Relaxed structures from a DFT study of an extra Ar atom in amorphous W2N

They can include metastable forms, forms that only their symmetry keeps from distorting, and reference structures, such as a clean host or a free molecule. Many lattices were held, and may come from another functional. Learned potentials proposed many of the starting structures, and made any amorphous part.

A cell of the glass after its guest was taken out (36 N and 72 W atoms), relaxed in r2SCAN:
108
Lattice="11.2979 0.0015 0.185 0.0006 11.2636 0.0506 0.1836 0.0491 11.0177" pbc="T T T"
W 3.047 0.709 0.153
N 3.548 10.025 0.279
N 9.509 0.706 0.602
W 10.646 4.298 0.59
N 7.069 7.708 0.568
N 7.507 4.673 0.718
N 1.955 8.028 0.729
W 6.765 9.642 0.699
W 0.252 0.92 0.75
W 3.406 5.411 0.981
N 1.331 5.2 1.108
W 8.526 6.424 1.156
W 0.238 6.954 1.158
W 1.558 3.132 1.411
W 1.664 9.876 1.45
W 5.808 4.665 1.723
W 5.198 1.821 1.797
N 8.303 9.919 1.827
W 5.48 7.435 1.857
N 11.052 10.455 2.019
W 4.487 9.919 2.164
W 9.339 0.27 2.519
W 8.234 3.996 2.512
N 9.114 2.22 2.585
W 10.078 8.76 2.593
N 0.744 1.706 2.67
W 2.837 7.742 2.679
W 2.981 0.872 2.802
W 3.679 3.411 2.958
N 8.529 7.485 2.985
N 6.532 1.582 3.166
W 1.597 5.319 3.24
W 10.102 5.877 3.266
W 10.61 3.3 3.497
W 7.316 9.208 3.616
W 4.403 5.802 3.748
W 0.454 11.1 3.669
W 7.118 6.274 3.772
W 5.578 0.067 4.044
W 0.633 8.016 4.209
W 6.022 3.304 4.337
N 8.255 10.985 4.292
W 8.177 1.826 4.382
W 1.466 2.633 4.493
W 5.003 8.272 4.642
W 2.832 9.825 4.571
N 2.135 0.631 4.755
W 9.333 7.527 5.129
W 8.371 4.519 5.185
W 9.742 10.078 5.222
N 6.266 9.802 5.3
N 0.818 9.718 5.372
W 3.274 4.292 5.533
W 2.745 6.895 5.499
W 3.845 1.552 5.561
W 11.388 5.226 5.689
N 7.639 6.576 5.95
W 10.481 2.587 6.065
N 8.695 1.519 6.244
W 5.721 5.794 6.227
W 0.712 0.362 6.338
N 6.791 3.852 6.313
W 4.647 10.44 6.518
W 7.131 8.494 6.6
N 9.669 4.336 6.813
N 8.586 9.903 7.017
W 1.963 9.196 7.139
N 5.139 1.157 7.274
W 5.137 3.3 7.31
W 1.72 3.341 7.433
W 9.191 6.268 7.445
W 9.598 0.326 7.514
N 2.733 7.341 7.517
W 0.762 6.601 7.613
W 8.137 2.852 7.743
W 4.694 7.859 7.704
W 10.103 8.731 7.943
N 5.891 9.598 7.929
N 1.368 1.299 7.98
W 3.381 5.431 8.038
W 3.297 0.854 8.256
N 7.431 5.852 8.398
W 10.573 3.973 8.669
N 7.985 1.214 8.854
N 2.411 10.008 8.939
W 7.695 9.986 8.926
N 6.663 3.482 9.027
W 0.479 10.887 9.046
W 5.971 1.457 9.222
W 5.649 5.394 9.241
W 4.532 10.101 9.369
N 9.768 10.415 9.377
N 5.611 7.38 9.549
W 7.731 7.589 9.585
W 1.187 2.275 9.756
W 9.802 1.474 9.913
W 3.714 3.242 9.878
W 8.322 4.788 9.88
W 10.439 6.556 9.942
W 1.164 8.427 9.869
W 1.563 5.088 9.95
N 3.138 6.371 10.064
N 6.324 10.879 10.222
N 9.546 3.341 10.507
W 4.031 8.002 10.824
W 10.041 8.923 10.794
N 5.011 1.888 10.879
N 5.03 4.538 10.894

A cell of the glass after its guest was taken out (36 N and 72 W atoms), relaxed in r2SCAN:
108
Lattice="11.2979 0.0015 0.185 0.0006 11.2636 0.0506 0.1836 0.0491 11.0177" pbc="T T T"
W 3.081 0.767 0.189
N 3.504 10.035 0.178
N 7.26 0.591 0.516
N 7.158 7.839 0.576
W 6.766 9.836 0.568
W 10.652 4.332 0.68
N 1.992 8.034 0.697
N 7.204 3.135 0.763
W 3.447 5.365 0.953
W 10.964 1.199 1.103
N 1.29 5.16 1.105
W 8.571 6.475 1.141
W 0.263 7.039 1.157
W 1.637 9.904 1.335
W 5.718 1.53 1.544
W 1.659 3.087 1.463
W 5.909 4.559 1.544
N 8.53 9.836 1.685
W 5.609 7.392 1.776
W 4.481 9.912 2.015
N 11.094 10.626 2.011
W 8.194 0.49 2.274
W 8.372 4.031 2.315
N 9.354 2.073 2.565
W 2.926 7.736 2.59
W 10.18 8.862 2.607
N 0.714 1.711 2.705
W 3.096 0.864 2.777
W 3.862 3.322 2.944
N 8.651 7.544 3.087
W 1.71 5.326 3.217
W 10.185 5.955 3.324
N 6.767 1.603 3.369
W 10.648 3.322 3.505
W 7.219 6.211 3.639
W 7.584 9.345 3.606
W 0.544 11.083 3.611
W 4.525 5.759 3.662
W 5.486 0.135 3.92
W 0.754 7.992 4.148
N 8.815 11.053 4.236
W 6.185 3.34 4.351
W 8.468 1.927 4.531
W 1.486 2.602 4.519
W 5.155 8.353 4.495
W 2.843 9.813 4.477
N 2.184 0.635 4.7
W 8.553 4.582 5.223
W 9.427 7.511 5.206
N 6.393 9.963 5.186
W 0.291 5.197 5.406
W 2.868 6.957 5.426
N 0.858 9.774 5.372
W 10.047 10.035 5.394
W 3.302 4.296 5.468
W 3.795 1.622 5.602
N 7.686 6.591 6.006
W 5.713 5.89 6.109
W 10.545 2.696 6.224
N 6.784 4.066 6.274
W 0.779 0.473 6.443
N 8.694 1.517 6.43
W 4.675 10.452 6.398
W 7.205 8.546 6.512
N 8.713 9.974 7.01
N 9.496 4.296 7.099
W 1.982 9.207 7.078
N 5.028 1.187 7.244
W 5.182 3.36 7.278
W 1.65 3.33 7.455
N 2.738 7.312 7.452
W 9.182 6.259 7.583
W 0.767 6.601 7.585
W 4.719 7.859 7.585
W 9.69 0.341 7.688
W 8.049 2.98 7.662
N 5.893 9.594 7.777
W 3.405 5.396 7.982
W 10.167 8.717 8.021
W 3.18 0.782 8.202
N 1.23 1.321 8.169
N 7.534 5.76 8.707
W 7.654 9.99 8.807
N 7.945 1.286 8.924
W 10.502 3.971 8.89
N 2.325 10.06 8.859
N 6.54 3.466 8.968
W 5.849 1.46 9.119
W 4.447 10.003 9.218
W 5.631 5.474 9.316
N 9.764 10.389 9.383
W 0.485 10.875 9.362
N 5.638 7.458 9.461
W 7.773 7.631 9.625
W 3.632 3.259 9.806
W 1.253 8.404 9.836
W 1.159 2.262 9.93
N 6.131 10.786 9.945
W 1.565 5.137 9.961
N 3.175 6.364 10.019
W 10.416 6.572 10.021
W 8.103 4.589 10.313
W 8.621 2.018 10.638
N 10.504 2.623 10.616
N 4.933 1.856 10.778
W 4.057 7.978 10.779
N 4.951 4.429 10.859
W 9.928 9.042 10.867

A cell of the glass after its guest was taken out (36 N and 72 W atoms), relaxed in r2SCAN:
108
Lattice="11.2979 0.0015 0.185 0.0006 11.2636 0.0506 0.1836 0.0491 11.0177" pbc="T T T"
W 3.056 0.754 0.14
N 3.474 10.036 0.192
N 9.116 0.71 0.452
N 7.122 7.777 0.598
W 10.643 4.29 0.691
N 1.986 8.014 0.725
W 6.732 9.76 0.687
N 7.171 3.182 0.779
W 10.964 1.128 0.998
W 3.432 5.381 0.967
N 1.27 5.175 1.107
W 8.567 6.467 1.174
W 0.251 7.033 1.182
W 1.563 9.882 1.283
W 5.763 1.492 1.365
W 1.633 3.119 1.447
W 5.907 4.588 1.573
N 8.453 9.75 1.745
W 5.568 7.434 1.819
W 4.432 9.991 2.048
N 11.042 10.618 2.008
W 8.174 0.434 2.183
W 8.371 4.015 2.375
N 0.761 1.66 2.632
N 9.292 2.106 2.615
W 2.912 7.761 2.612
W 10.143 8.855 2.626
W 2.92 0.87 2.773
W 3.872 3.257 2.882
N 8.645 7.519 3.15
N 6.724 1.575 3.208
W 1.703 5.332 3.229
W 10.165 5.949 3.365
W 10.65 3.292 3.535
W 7.525 9.302 3.641
W 0.545 11.01 3.6
W 4.496 5.741 3.66
W 7.182 6.207 3.666
W 5.489 0.177 3.933
W 0.741 7.998 4.158
N 8.673 11.034 4.197
W 6.143 3.302 4.351
W 8.383 1.869 4.484
W 1.517 2.647 4.52
W 5.125 8.36 4.518
W 2.833 9.83 4.526
N 2.12 0.662 4.747
W 8.515 4.567 5.232
W 9.415 7.541 5.246
N 6.35 10 5.199
W 0.243 5.195 5.376
W 2.866 6.973 5.426
N 0.813 9.788 5.386
W 9.981 10.066 5.379
W 3.297 4.282 5.452
W 3.818 1.534 5.558
N 7.668 6.585 6.024
W 5.68 5.882 6.109
W 10.5 2.677 6.184
N 6.726 4.065 6.251
W 0.779 0.511 6.421
N 8.731 1.464 6.376
W 7.152 8.548 6.522
W 4.7 10.437 6.457
N 8.691 9.941 7.049
N 9.392 4.247 7.133
W 1.96 9.209 7.084
N 5.041 1.166 7.236
W 5.129 3.301 7.256
W 7.972 2.89 7.545
W 1.645 3.354 7.459
W 0.752 6.622 7.534
N 2.74 7.343 7.451
W 9.169 6.26 7.582
W 4.723 7.867 7.637
W 9.684 0.314 7.69
N 5.931 9.604 7.872
W 3.374 5.432 7.967
W 10.178 8.713 8.033
W 3.219 0.81 8.226
N 1.254 1.312 8.158
N 7.567 5.727 8.707
N 7.893 1.196 8.791
W 10.54 3.983 8.795
N 6.518 3.37 8.94
N 2.389 10.021 8.858
W 7.696 9.998 8.902
W 5.674 5.442 9.219
W 5.802 1.421 9.284
W 4.534 10.103 9.3
W 0.55 10.855 9.323
N 9.821 10.374 9.397
N 5.621 7.398 9.527
W 7.763 7.629 9.642
W 3.614 3.31 9.81
W 1.293 8.305 9.826
W 1.145 2.288 9.91
W 1.538 5.172 9.959
N 3.095 6.449 9.994
W 10.436 6.562 10.004
N 6.255 10.853 10.169
W 8.122 4.721 10.411
W 8.409 2.138 10.462
N 10.471 2.744 10.48
N 4.967 4.573 10.833
W 4.039 8.033 10.788
N 4.83 2.073 10.87
W 9.982 8.983 10.85

A cell of the glass after its guest was taken out (36 N and 72 W atoms), relaxed in r2SCAN:
108
Lattice="11.2979 0.0015 0.185 0.0006 11.2636 0.0506 0.1836 0.0491 11.0177" pbc="T T T"
W 3.209 0.758 0.184
N 3.472 10.03 0.201
N 7.263 0.636 0.458
W 10.622 4.24 0.615
N 7.115 7.785 0.598
W 6.753 9.839 0.556
N 7.419 4.837 0.69
N 1.978 8.003 0.721
W 10.944 1.139 0.997
W 3.413 5.341 0.987
N 1.245 5.141 1.111
W 8.584 6.434 1.179
W 0.232 7 1.175
W 1.606 9.873 1.342
W 1.631 3.099 1.475
W 5.778 1.552 1.62
W 5.775 4.458 1.738
N 8.498 9.871 1.671
W 5.563 7.446 1.838
W 4.498 9.938 2.033
N 11.069 10.612 2.004
W 8.217 0.566 2.23
W 8.293 3.829 2.235
W 2.898 7.73 2.6
W 10.15 8.853 2.618
N 0.759 1.663 2.651
N 9.378 2.076 2.705
W 2.979 0.819 2.767
W 3.794 3.241 2.998
N 8.572 7.574 3.07
W 1.659 5.31 3.246
W 10.121 5.867 3.302
N 6.776 1.493 3.504
W 10.688 3.322 3.521
W 7.516 9.374 3.567
W 0.5 11.053 3.616
W 4.476 5.752 3.688
W 7.211 6.173 3.675
W 5.394 0.136 3.96
W 0.704 7.959 4.13
N 8.827 11.014 4.185
W 6.144 3.29 4.364
W 1.497 2.589 4.531
W 5.109 8.371 4.515
W 2.788 9.789 4.495
W 8.458 1.891 4.583
N 2.114 0.61 4.74
W 8.55 4.479 5.143
W 9.399 7.546 5.141
N 6.372 9.984 5.194
W 2.827 6.937 5.432
N 0.819 9.735 5.384
W 10.033 10.028 5.409
W 3.296 4.278 5.49
W 0.201 5.157 5.513
W 3.753 1.567 5.647
N 7.666 6.612 5.911
W 5.702 5.903 6.097
W 10.583 2.577 6.268
N 6.762 4.109 6.263
N 8.753 1.447 6.44
W 4.646 10.426 6.433
W 0.808 0.445 6.495
W 7.168 8.558 6.466
N 9.669 4.351 6.913
N 8.693 9.95 7.021
W 1.934 9.171 7.1
N 5.029 1.159 7.292
W 5.21 3.306 7.267
W 8.073 2.996 7.542
W 1.757 3.263 7.464
W 9.178 6.251 7.507
N 2.734 7.295 7.469
W 0.786 6.571 7.61
W 4.69 7.863 7.6
W 9.704 0.275 7.729
N 5.885 9.57 7.791
W 3.423 5.392 8.001
W 10.183 8.683 8.008
N 1.231 1.256 8.242
W 3.202 0.775 8.268
N 7.463 5.882 8.523
W 10.588 3.957 8.79
W 7.644 9.945 8.805
N 8.019 1.35 8.906
N 6.635 3.544 8.946
N 2.325 10.04 8.874
W 5.95 1.521 9.12
W 5.62 5.446 9.264
W 4.463 9.993 9.261
N 9.771 10.328 9.397
N 5.616 7.427 9.498
W 0.481 10.815 9.455
W 7.737 7.632 9.643
W 3.724 3.28 9.819
W 8.306 4.664 9.923
W 1.259 8.395 9.865
N 6.145 10.807 9.933
W 1.283 2.257 9.96
W 1.577 5.119 9.958
N 3.172 6.35 10.038
W 10.43 6.601 10.004
N 10.591 2.517 10.392
W 8.715 1.999 10.711
N 5.024 1.915 10.815
W 4.043 7.969 10.808
N 5.035 4.501 10.893
W 9.873 9.018 10.886

A cell of the glass after its guest was taken out (36 N and 72 W atoms), relaxed in r2SCAN:
108
Lattice="11.2979 0.0015 0.185 0.0006 11.2636 0.0506 0.1836 0.0491 11.0177" pbc="T T T"
W 3.113 0.83 0.207
N 3.491 10.073 0.215
N 7.455 0.63 0.305
N 7.137 7.843 0.563
W 6.775 9.861 0.579
N 1.993 8.056 0.657
W 10.65 4.457 0.783
N 7.139 3.158 0.886
W 3.439 5.369 0.946
N 1.322 5.19 1.093
W 8.513 6.453 1.18
W 0.286 7.084 1.159
W 10.86 1.242 1.339
W 1.713 3.074 1.413
W 1.75 9.888 1.418
W 5.901 1.545 1.463
W 5.907 4.622 1.543
N 8.524 9.828 1.681
W 5.605 7.437 1.807
N 11.167 10.64 1.949
W 4.55 9.966 2.037
W 8.233 0.485 2.135
N 9.344 2.161 2.45
W 8.332 4.072 2.353
W 2.937 7.747 2.615
W 10.182 8.887 2.578
N 0.759 1.757 2.748
W 3.129 0.86 2.811
W 3.907 3.322 2.945
N 8.647 7.566 3.063
W 1.737 5.345 3.207
N 6.816 1.606 3.334
W 10.185 5.984 3.331
W 10.691 3.374 3.477
W 7.561 9.362 3.611
W 0.549 11.108 3.613
W 4.534 5.768 3.676
W 7.229 6.242 3.708
W 5.501 0.224 3.95
W 0.735 8.008 4.155
N 8.819 11.055 4.183
W 8.542 1.974 4.412
W 6.177 3.35 4.359
W 1.547 2.659 4.497
W 5.128 8.375 4.518
W 2.825 9.812 4.487
N 2.192 0.649 4.719
W 8.557 4.553 5.228
W 9.416 7.52 5.203
N 6.38 10.007 5.197
W 0.308 5.23 5.412
N 0.831 9.79 5.386
W 10.025 10.042 5.367
W 3.326 4.298 5.495
W 2.845 6.954 5.455
W 3.83 1.602 5.613
N 7.664 6.598 5.984
W 5.704 5.872 6.14
W 10.637 2.697 6.165
N 8.812 1.58 6.273
N 6.776 4.029 6.294
W 0.846 0.532 6.406
W 4.666 10.434 6.43
W 7.175 8.545 6.514
N 8.743 9.947 7.019
N 9.506 4.226 7.058
W 1.96 9.246 7.109
N 5.006 1.167 7.265
W 5.164 3.337 7.311
W 1.666 3.328 7.493
N 2.725 7.33 7.48
W 9.193 6.234 7.556
W 0.755 6.627 7.638
W 4.705 7.838 7.634
W 9.553 0.428 7.663
W 8.033 2.931 7.712
N 5.872 9.565 7.828
W 3.412 5.406 8.013
W 10.106 8.619 8.036
N 1.247 1.386 8.175
W 3.158 0.803 8.253
N 7.729 1.062 8.563
W 10.539 3.994 8.807
N 7.618 5.617 8.794
W 7.64 9.966 8.846
N 2.254 10.099 8.904
N 6.576 3.367 9.039
W 5.816 1.411 9.139
W 0.316 10.985 9.145
W 5.712 5.408 9.339
W 4.38 10.003 9.257
N 5.645 7.384 9.481
W 7.747 7.582 9.629
N 9.605 10.603 9.679
W 3.583 3.242 9.829
W 1.103 8.481 9.827
W 0.875 2.249 10.02
W 1.571 5.107 9.964
N 3.181 6.34 10.029
W 10.357 6.489 10.046
N 6.072 10.745 9.978
W 9.175 1.359 10.08
W 8.236 4.227 10.357
N 10.103 2.965 10.725
N 4.957 1.865 10.808
W 4.046 7.948 10.803
W 9.988 8.956 10.821
N 4.945 4.406 10.855

A cell of the glass with one added Ar atom (1 Ar, 36 N and 72 W atoms), relaxed in r2SCAN:
109
Lattice="11.2979 0.0015 0.185 0.0006 11.2636 0.0506 0.1836 0.0491 11.0177" pbc="T T T"
W 3.087 0.776 0.141
N 3.492 10.056 0.185
W 10.633 4.372 0.562
N 7.089 7.833 0.58
W 6.759 9.84 0.582
N 7.138 3.215 0.735
N 1.95 8.068 0.674
N 7.314 0.562 0.828
W 3.422 5.405 0.938
W 11.05 1.255 1.057
N 1.259 5.203 1.064
W 8.529 6.494 1.138
W 0.212 7.091 1.118
N 8.806 9.844 1.235
W 1.725 3.122 1.358
W 1.623 9.933 1.363
W 5.684 1.529 1.625
W 5.872 4.539 1.593
W 5.569 7.43 1.814
N 11.102 10.665 1.964
N 9.41 2.103 2.131
W 4.426 9.936 2.059
W 8.384 4.033 2.236
W 2.861 7.74 2.577
W 10.093 8.936 2.589
W 8.064 11.137 2.632
W 2.943 0.917 2.726
N 0.828 1.749 2.664
W 3.858 3.33 2.953
N 8.59 7.577 3.082
W 1.685 5.339 3.176
W 10.769 3.408 3.278
W 10.143 5.997 3.271
N 6.88 1.45 3.472
W 7.181 9.051 3.594
W 0.415 11.119 3.618
W 4.489 5.768 3.67
W 7.174 6.155 3.653
W 5.397 0.11 3.944
N 9.553 0.105 4.005
W 8.807 2.034 4.115
W 0.68 7.986 4.113
W 6.193 3.258 4.24
W 2.76 9.768 4.441
W 1.487 2.624 4.472
N 2.129 0.594 4.644
W 4.919 8.271 4.616
W 8.48 4.445 5.135
W 9.356 7.478 5.192
N 6.264 9.868 5.225
W 0.177 5.201 5.412
W 2.751 6.886 5.439
N 0.754 9.705 5.385
W 3.31 4.275 5.462
W 10.039 9.991 5.451
W 3.751 1.589 5.598
N 7.603 6.594 5.992
Ar 7.431 0.902 6.144
W 10.603 2.723 6.083
W 5.694 5.826 6.152
N 6.806 3.902 6.298
W 0.902 0.422 6.375
W 4.551 10.415 6.429
W 7.123 8.526 6.521
N 9.68 4.375 6.881
N 8.683 9.915 6.99
W 1.928 9.16 7.061
N 4.977 1.175 7.264
W 5.142 3.325 7.313
W 1.833 3.298 7.455
W 9.095 6.166 7.536
N 2.689 7.285 7.461
W 0.732 6.557 7.61
W 4.655 7.854 7.627
W 9.821 0.288 7.678
N 5.855 9.621 7.78
N 9.879 2.189 7.925
W 8.078 3.126 7.941
W 3.391 5.402 7.996
W 10.121 8.608 7.992
N 1.207 1.31 8.098
W 3.172 0.786 8.24
N 7.438 5.864 8.664
W 10.565 3.943 8.8
N 2.344 10.045 8.833
W 7.655 9.969 8.807
N 6.476 3.555 9.049
W 5.861 1.51 9.145
N 7.886 1.411 9.201
W 0.49 10.855 9.233
W 4.475 10.034 9.253
N 9.747 10.331 9.32
W 5.576 5.529 9.365
N 5.604 7.518 9.467
W 7.739 7.629 9.662
W 1.151 2.268 9.849
W 3.652 3.247 9.825
W 1.256 8.4 9.782
W 1.571 5.142 9.93
N 3.171 6.383 10.018
W 10.39 6.545 9.986
N 6.182 10.812 9.985
W 8.075 4.617 10.245
N 10.499 2.627 10.572
N 4.958 1.836 10.835
W 4.029 7.998 10.793
W 10.006 9.029 10.786
W 8.637 2.022 10.902
N 4.929 4.431 10.897

A cell of the glass after its guest was taken out (36 N and 72 W atoms), relaxed in r2SCAN:
108
Lattice="11.2979 0.0015 0.185 0.0006 11.2636 0.0506 0.1836 0.0491 11.0177" pbc="T T T"
W 3.121 0.805 0.151
N 3.493 10.072 0.204
W 10.645 4.401 0.588
N 7.089 7.816 0.559
W 6.763 9.824 0.582
N 7.179 3.182 0.732
N 1.956 8.069 0.671
N 7.315 0.55 0.836
W 3.446 5.383 0.928
W 10.975 1.278 1.096
N 1.281 5.204 1.07
W 8.513 6.47 1.097
W 0.206 7.116 1.121
N 8.801 9.856 1.242
W 1.718 3.115 1.345
W 1.645 9.936 1.368
W 5.708 1.547 1.619
W 5.883 4.521 1.579
W 5.575 7.434 1.813
N 11.119 10.677 1.942
W 4.43 9.94 2.081
N 9.396 2.126 2.237
W 8.378 4.011 2.272
W 2.853 7.739 2.576
W 10.094 8.953 2.595
W 8.058 11.168 2.648
W 2.936 0.921 2.742
N 0.848 1.747 2.673
W 3.873 3.325 2.959
N 8.585 7.574 3.046
W 1.681 5.344 3.183
W 10.754 3.412 3.307
W 10.137 6.005 3.267
N 6.912 1.4 3.592
W 7.172 6.154 3.644
W 7.191 9.064 3.604
W 0.411 11.125 3.616
W 4.494 5.766 3.67
N 9.606 0.136 3.937
W 5.404 0.119 3.986
W 0.667 8.013 4.13
W 8.816 2.018 4.259
W 6.219 3.2 4.279
W 1.486 2.633 4.489
W 2.745 9.774 4.476
W 4.91 8.273 4.616
N 2.107 0.588 4.672
W 8.495 4.508 5.156
W 9.316 7.52 5.167
N 6.276 9.901 5.233
W 0.145 5.214 5.45
W 2.752 6.898 5.441
N 0.673 9.731 5.422
W 3.308 4.275 5.457
W 9.947 10.073 5.453
W 3.75 1.579 5.594
N 7.607 6.54 5.984
W 10.59 2.696 6.095
W 5.686 5.798 6.142
N 6.822 3.851 6.261
W 0.85 0.44 6.396
W 4.573 10.401 6.446
W 7.083 8.493 6.515
N 9.661 4.395 6.899
N 8.538 9.959 6.936
W 1.877 9.162 7.079
N 5.016 1.14 7.232
W 5.177 3.291 7.285
N 2.688 7.284 7.448
W 1.866 3.297 7.473
W 9.136 6.241 7.54
W 9.589 0.398 7.642
W 0.727 6.58 7.626
W 4.659 7.827 7.649
W 8.127 2.888 7.751
N 5.836 9.579 7.813
W 10.094 8.674 7.922
N 10.034 2.239 8.007
W 3.389 5.394 7.984
N 1.218 1.316 8.118
W 3.184 0.811 8.242
N 7.52 5.796 8.669
W 10.559 3.988 8.812
W 7.628 9.993 8.792
N 2.32 10.085 8.826
N 6.579 3.481 8.955
N 7.955 1.263 9.104
W 5.885 1.482 9.113
N 9.758 10.357 9.229
W 0.458 10.873 9.239
W 5.642 5.462 9.289
W 4.445 10.042 9.268
N 5.618 7.441 9.481
W 7.743 7.629 9.624
W 3.666 3.239 9.818
W 1.269 8.443 9.79
W 1.112 2.265 9.878
W 1.577 5.154 9.935
N 3.173 6.383 10.017
W 10.4 6.621 9.999
N 6.162 10.802 10.002
W 8.099 4.588 10.275
N 10.453 2.678 10.604
N 5.003 1.839 10.831
W 8.612 1.959 10.812
W 4.032 7.986 10.789
W 9.979 9.099 10.765
N 4.97 4.439 10.856

A cell of the glass after its guest was taken out (36 N and 72 W atoms), relaxed in r2SCAN:
108
Lattice="11.2979 0.0015 0.185 0.0006 11.2636 0.0506 0.1836 0.0491 11.0177" pbc="T T T"
W 3.166 0.809 0.224
N 3.502 10.085 0.221
W 10.653 4.373 0.607
N 7.098 7.827 0.589
W 6.771 9.847 0.588
N 7.145 3.18 0.748
N 1.963 8.075 0.686
N 7.342 0.567 0.841
W 3.454 5.389 0.953
W 11.037 1.267 1.103
N 1.28 5.201 1.095
W 8.55 6.49 1.113
W 0.223 7.092 1.114
N 8.826 9.866 1.25
W 1.723 3.118 1.391
W 1.661 9.93 1.4
W 5.699 1.56 1.586
W 5.888 4.536 1.601
W 5.573 7.434 1.814
N 11.142 10.673 1.978
W 4.46 9.937 2.093
N 9.392 2.091 2.179
W 8.39 4.027 2.244
W 2.867 7.735 2.598
W 10.106 8.953 2.617
N 0.845 1.742 2.715
W 8.076 11.162 2.659
W 2.949 0.906 2.797
W 3.869 3.319 2.972
N 8.596 7.568 3.044
W 1.67 5.341 3.221
W 10.737 3.381 3.336
W 10.164 5.992 3.262
N 6.865 1.415 3.562
W 7.173 6.153 3.629
W 7.207 9.058 3.622
W 4.494 5.779 3.69
W 0.418 11.1 3.659
W 5.403 0.119 4.003
N 9.593 0.105 3.987
W 8.726 2.034 4.241
W 6.199 3.242 4.245
W 0.682 7.99 4.153
W 1.485 2.653 4.513
W 2.761 9.774 4.493
W 4.929 8.294 4.643
N 2.082 0.605 4.739
W 8.504 4.552 5.126
W 9.325 7.49 5.141
N 6.309 9.912 5.248
N 0.725 9.737 5.439
W 3.316 4.282 5.478
W 0.135 5.2 5.504
W 2.766 6.906 5.463
W 9.999 9.985 5.468
W 3.749 1.583 5.627
N 7.623 6.584 6.049
W 10.581 2.649 6.149
W 5.719 5.838 6.148
N 8.679 1.611 6.187
N 6.829 3.877 6.236
W 0.761 0.507 6.451
W 4.608 10.414 6.468
W 7.159 8.55 6.561
N 9.648 4.325 6.911
N 8.661 10.03 6.971
W 1.918 9.197 7.102
N 5.073 1.174 7.232
W 5.211 3.321 7.269
W 1.714 3.318 7.475
W 9.143 6.227 7.543
N 2.708 7.317 7.469
W 0.757 6.58 7.641
W 9.476 0.534 7.701
W 4.676 7.842 7.665
W 8.224 2.866 7.8
N 5.865 9.588 7.842
W 3.397 5.405 7.988
W 10.099 8.621 7.95
W 3.223 0.825 8.231
N 1.263 1.323 8.163
N 7.519 5.803 8.682
W 10.504 3.991 8.837
W 7.676 9.986 8.825
N 2.335 10.103 8.858
N 6.614 3.498 8.984
W 5.952 1.499 9.1
N 8.063 1.321 9.165
W 0.422 10.88 9.229
W 5.645 5.459 9.274
W 4.467 10.063 9.284
N 9.779 10.36 9.282
N 5.627 7.434 9.503
W 7.753 7.615 9.664
W 3.694 3.248 9.815
W 1.253 8.455 9.806
W 1.176 2.277 9.902
W 1.604 5.151 9.948
N 3.176 6.385 10.038
W 10.413 6.55 9.989
N 6.193 10.834 10.001
W 8.096 4.588 10.28
N 10.54 2.653 10.588
N 5.018 1.879 10.804
W 4.036 8.002 10.795
W 9.991 9.066 10.79
W 8.697 2.021 10.907
N 4.979 4.474 10.87

A cell of the glass after its guest was taken out (36 N and 72 W atoms), relaxed in r2SCAN:
108
Lattice="11.2979 0.0015 0.185 0.0006 11.2636 0.0506 0.1836 0.0491 11.0177" pbc="T T T"
W 3.127 0.808 0.159
N 3.456 10.068 0.178
N 7.221 0.571 0.565
N 7.142 7.864 0.562
N 1.979 8.059 0.643
W 6.727 9.838 0.57
N 7.216 3.143 0.712
W 10.64 4.365 0.697
W 3.466 5.365 0.931
N 1.299 5.162 1.058
W 8.528 6.476 1.104
W 0.272 7.061 1.12
W 10.94 1.251 1.178
W 1.715 3.088 1.393
W 1.631 9.893 1.367
W 5.9 4.516 1.549
W 5.761 1.663 1.578
N 8.449 9.877 1.73
W 5.592 7.363 1.756
N 11.036 10.638 1.94
W 4.505 9.931 1.99
W 8.119 0.573 2.331
W 8.351 3.95 2.33
W 2.932 7.731 2.548
W 10.143 8.864 2.534
N 0.764 1.715 2.685
N 9.368 1.995 2.704
W 3.049 0.87 2.763
W 3.903 3.309 2.967
W 1.754 5.341 3.146
N 8.622 7.531 3.058
W 10.151 5.925 3.257
W 10.654 3.31 3.448
W 7.237 6.137 3.633
W 7.501 9.308 3.578
W 0.524 11.087 3.558
W 4.547 5.744 3.665
N 6.945 1.538 3.753
W 5.433 0.214 3.916
W 0.727 8.004 4.071
N 8.649 10.938 4.236
W 6.222 3.235 4.431
W 2.818 9.798 4.437
W 1.505 2.686 4.481
W 5.105 8.331 4.482
N 2.157 0.665 4.675
W 8.78 1.532 4.893
W 8.643 4.482 5.222
W 9.42 7.46 5.168
N 6.328 9.944 5.16
W 0.332 5.319 5.302
N 0.832 9.769 5.3
W 10.03 10.028 5.346
W 2.838 6.948 5.412
W 3.325 4.321 5.466
W 3.769 1.617 5.595
N 7.66 6.56 5.905
W 5.728 5.856 6.13
W 0.842 0.504 6.321
W 10.621 2.899 6.251
N 6.798 4.011 6.269
W 4.659 10.437 6.371
W 7.168 8.517 6.464
W 1.938 9.223 7.036
N 8.6 9.94 6.953
N 4.966 1.151 7.244
N 9.366 4.32 7.195
W 5.162 3.337 7.288
W 9.575 0.437 7.402
N 2.715 7.322 7.43
W 1.764 3.337 7.464
W 8.051 2.792 7.577
W 9.154 6.291 7.57
W 0.741 6.617 7.579
W 4.694 7.867 7.566
N 5.876 9.593 7.769
W 10.115 8.728 7.942
W 3.39 5.417 7.986
N 1.181 1.351 8.089
N 10.004 2.208 8.059
W 3.126 0.781 8.222
N 7.532 5.761 8.694
W 7.679 10.01 8.817
N 2.292 10.069 8.833
N 7.849 1.19 8.938
N 6.556 3.449 8.912
W 10.508 3.938 8.92
W 0.358 10.863 9.027
W 5.82 1.457 9.095
W 4.423 10.014 9.217
W 5.639 5.459 9.3
N 9.701 10.438 9.314
N 5.626 7.448 9.442
W 7.743 7.643 9.591
W 3.633 3.241 9.801
W 1.19 8.454 9.771
W 1.093 2.188 9.93
W 1.561 5.116 9.932
N 3.177 6.346 10.008
W 10.388 6.601 10.02
N 6.112 10.767 9.953
W 8.087 4.599 10.304
W 8.567 1.968 10.64
N 10.446 2.627 10.656
N 4.985 1.832 10.814
N 4.97 4.398 10.839
W 4.035 7.965 10.754
W 9.963 9.001 10.801
